DFT results

When Li2AgPb (Fm-3m) is calculated with r²SCAN, the ΔHf is -0.3 eV per atom.

We ran r²SCAN on BaBe2B2N4 (Amm2) and found that its ΔHf is -1.2 eV per atom.

We ran PBEsol on ReNaN3 (P1, No. 1) and found that its ΔHf is 0.0 eV per atom.

When Ag3Cs3As2 (R-3m, No. 166) is calculated with r²SCAN+rVV10, the ΔHf is -0.4 eV per atom.

We ran r²SCAN on Cu2Mg2Ca (P4/mmm, No. 123) and found that its ΔHf is -0.1 eV per atom.

When PbRbF3 (R3m, No. 160) is calculated with r²SCAN, the ΔHf is -2.7 eV per atom.

We ran r²SCAN on Nb2BaRaO7 (Cmc2_1, No. 36) and found that its ΔHf is -3.1 eV per atom.

When CdAg2Rb4Te4 (Amm2, No. 38) is calculated with r²SCAN+rVV10, the ΔHf is -0.8 eV per atom.